Simulation summary

formula	space group	system	method	atomic volume [Å^3/atom]
BaSnTe	No. 187	-	optB86b-vdW	35.0
Pt2SeS	Fmmm	-0.75% uniaxial strain along [100]	DFT (r2SCAN)	20.1
NbNi5	F-43m	at 6 GPa	DFT (LDA)	10.9
VRhZn	No. 129	-	optB88-vdW	13.8
ordered GaAs0.25Sb0.75	No. 121	-	hybrid DFT (HSE06)	27.3
ordered MgS0.5Se0.25Te0.25	No. 6	-	PET-OMat-S (machine-learned potential)	26.5
YFe2GeSi	I4mm	+1.5% biaxial strain in the (001) plane	MACE-MPA-0 (machine-learned potential)	15.7
ordered HgSe0.75Te0.25	No. 160	-	PET-OMat-S (machine-learned potential)	32.3